SiH(GeH3)2-OH cluster (model for SiGe) at the second transition state of aqueous Si-O bond cleavage by acid hydrolysis with H3O⁺, 3 further explicit waters, etchant at 1 mol/L, associative path; at this point: Si-O breaks and H transfer / B3LYP-D4/C-PCM / Si-O distance (bond to the leaving group) 2.378 Å / magnitude of the imaginary frequency 487 cm-1
second transition state in the aqueous cleavage of the Si-O bond of Si(CH2OH)(OH)2-OSiH3 (a cluster model of a low-k film or a silane's monolayer) by F⁻, 3 further explicit waters, etchant at 1 mol/L, associative path; at this point: Si-O breaks / B3LYP-D4/C-PCM / Si-O distance (bond to the leaving group) 2.396 Å / magnitude of the imaginary frequency 120 cm-1
first transition state in the aqueous cleavage of the Si-O bond of Si(CH3)2-O in the ring Si(CH3)2O(SiH2O)3 (a cluster model of a low-k organosilicate) by HF, 3 further explicit waters, etchant at 1 mol/L, associative path; at this point: Si-F forms and 2 H transfers / B3LYP-D4/C-PCM / Si-O distance (bond to the leaving group) 1.716 Å / magnitude of the imaginary frequency 579 cm-1 / Si-F distance (forming bond) 1.978 Å / angle between the forming bond and the bond to the leaving group 83 degrees
SiO2 model cluster Si(OSiH3)F2-OSiH3 at the first transition state of its silicon–oxygen bond cleavage by H3PO4 in aqueous medium, 2 further explicit waters, etchant at 1 mol/L, associative path; at this point: Si-O forms / B3LYP-D4/C-PCM / Si-O distance (bond to the leaving group) 1.619 Å / magnitude of the imaginary frequency 89 cm-1 / Si-O distance (forming bond) 2.154 Å / angle between the forming bond and the bond to the leaving group 84 degrees
the first intermediate in the aqueous cleavage of the Si-O bond of Si(OH)2F-OSi(OH)3 (a cluster model of SiO2) by acid hydrolysis with H3O⁺, 2 further explicit waters, etchant at 1 mol/L, associative path; at this point: adduct / B3LYP-D4/C-PCM / Si-O distance (bond to the leaving group) 1.647 Å
second transition state in the aqueous cleavage of the Si-O bond of Si(CH3)(OH)2-OSiH3 (a cluster model of a low-k organosilicate) by acetic acid, 3 further explicit waters, etchant at 1 mol/L, associative path; at this point: Si-O breaks / B3LYP-D4/C-PCM / Si-O distance (bond to the leaving group) 2.400 Å / magnitude of the imaginary frequency 98 cm-1
the first transition state in the aqueous cleavage of the Si-O bond of SiF3-OHf(OH)3 (a cluster model of a silicate of Hf) by F⁻, 3 further explicit waters, etchant at 1 mol/L, associative path; at this point: Si-F forms / B3LYP-D4/C-PCM / Si-O distance (bond to the leaving group) 1.572 Å / magnitude of the imaginary frequency 109 cm-1 / Si-F distance (forming bond) 2.340 Å / angle between the forming bond and the bond to the leaving group 84 degrees
second transition state in the aqueous cleavage of the Si-O bond of Si(OH)F2-OH by H3PO4 with H3O⁺, 3 further explicit waters, etchant at 1 mol/L, its parts already together, associative path; at this point: H transfer / B3LYP-D4/C-PCM / Si-O distance (bond to the leaving group) 1.782 Å / magnitude of the imaginary frequency 468 cm-1